Q: What does the Boltzmann equation for a metal (on r2SCAN's electron-phonon coupling, with PBEsol's spin-orbit correction) give for monoclinic Hf₂Ti₃C₄ (C2/m, monoclinic)?
A: The electron mean free path λ at 300 K (r2SCAN, with any SOC correction) is 11.6 nm, the intrinsic (phonon-limited) resistivity ρ at 300 K is 18.61 μΩ cm, the 300 K resistivity of 8-nm-wide square nanowires from r2SCAN, corrected for spin-orbit interaction where applicable is 31.6 μΩ cm, the Drude momentum relaxation time of electrons at 300 K in r2SCAN, with any spin-orbit coupling correction included is 21.5 fs, the ratio of worst-direction to best-direction resistivity in r2SCAN, after any SOC correction is 2.45 and the phonon-limited resistivity at 300 K along the most conductive direction (r2SCAN, with any spin-orbit correction) is 14.01 μΩ cm.

Task: estimate the r2SCAN0 result for rhombohedral Sr₆ScAl(BO₃)₆ (R3̄, rhombohedral).
Answer: enthalpy of formation -3.2 eV atom⁻¹

Q: What does DFT-r2SCAN give for HfTi6Sn4 (P-6m2)?
A: The density is 7.01 g/cm3, the energy above the convex hull of competing phases is 148 meV/atom, the energy of cohesion is 4.58 eV atom⁻¹ and the density of states at the Fermi level is 0.65 per eV per atom.

Q: What does DFT-r2SCAN give for Cu2SnSe2S (Cc) (temperature: 300) (remark: without scattering by electrons)?
A: The lattice thermal conductivity along the most conductive direction at 300 K (BTE, r2SCAN) is 3.96 W m-1 K-1, the Tr(κL)/3 of the isotopically pure material at 300 K (BTE, r2SCAN functional) is 3.76 W m-1 K-1, the a-axis lattice thermal conductivity at 300 K (r2SCAN, phonon BTE) is 3.89 W m-1 K-1, the r2SCAN lattice thermal conductivity κL in the b direction at 300 K from the phonon Boltzmann equation is 3.46 W m-1 K-1 and the lattice thermal conductivity along the c axis at 300 K (BTE, r2SCAN) is 3.84 W m-1 K-1.

Task: estimate the r2SCAN, from the elastic constants result for Ca2Al2O5 (Ima2).
Answer: polycrystalline longitudinal sound velocity 8.77 km s⁻¹, polycrystalline shear wave velocity vs 4.94 km s⁻¹ and elastic Debye temperature 726 K

Task: estimate the r2SCAN, with a core hole result for Cu2TiTe3 (C2/m).
Answer: site-averaged tellurium 3d5/2 XPS binding energy calculated with a core hole 572.72 eV and range of Te 3d5/2 core-level binding energies across sites 0.44 eV

Task: estimate the Boltzmann equation in r2SCAN+rVV10 result for monoclinic AgZnGaTe₃ (Cm, monoclinic).
Answer: ratio of coherence conductivity κc to total lattice thermal conductivity κL at 300 K (BTE with the r2SCAN functional) 2.15 %, κL,max/κL,min at 300 K (r2SCAN, BTE) 1.36, minimum over directions of the lattice thermal conductivity κl at 300 K from r2SCAN Boltzmann transport 2.55 W m-1 K-1, average phonon linewidth-to-frequency ratio at 300 K from the Boltzmann transport equation with r2SCAN 2.18 % and average κ_lat (r2SCAN+vdW, 300 K) 2.94 W m-1 K-1

Q: What does r2SCAN+U give for monoclinic Al₂VO₅ (C2/c, monoclinic)?
A: The calculated Eg is 1.6 eV.

Task: estimate the DD-r2SCANH with spin-orbit coupling result for CsYP4O12 (C2/c).
Answer: calculated Eg 9.8 eV

Task: estimate the r2SCAN+U result for CaCo2O4 (Pnma).
Answer: bulk modulus B0 216 GPa

Task: estimate the r2SCAN+rVV10 result for the orthorhombic SrCaSn(101) surface (Pnma, orthorhombic).
Answer: surface energy γ 0.8 J/m2

Q: What does DFT-r2SCAN give for orthorhombic Nd₂CoC (Immm, orthorhombic)?
A: The volume per atom is 23 Å3/atom.

Q: What does r2SCAN0 give for Ruddlesden-Popper barium orthoplumbate (I4/mmm, tetragonal)?
A: The electronic contribution to the dielectric constant is 4.03, the frequency of the lowest-lying optic mode at the zone centre is 77 cm^-1 and the highest phonon frequency at Γ with the non-analytical term correction is 657 cm^-1.

Task: estimate the DFT-r2SCAN result for Y2Ge (Cmcm).
Answer: enthalpy of formation -0.7 eV atom⁻¹

Q: What does r2SCAN+rVV10 give for monoclinic Pd₇Au₅ (C2/m, monoclinic)?
A: The magnetic moment is 0.0 μ_B/atom.

Q: What does DFT-r2SCAN give for orthorhombic SrRh₂B₂ (Fddd, orthorhombic)?
A: The enthalpy of formation is -0.6 eV atom⁻¹.